Na4Sn2Se3STe2 in P1 by DFT-PBEsol (remark: doubtful) => hole eff. mass (directional harmonic avg.) 0.607 m_e
Cd3Ga3Sb3Se2S in Cm by HISS => hole eff. mass (directional harmonic avg.) 0.156 m_e, Γ-point frequency of the computational cell's topmost phonon branch 308.9 cm^-1
GaIn3Te2Se2 in Cm by r2SCAN+D3(BJ) => hole eff. mass (directional harmonic avg.) 0.267 m_e
LuScCs2S4 in P-3m1 by DFT-r2SCAN => hole eff. mass (directional harmonic avg.) 0.656 m_e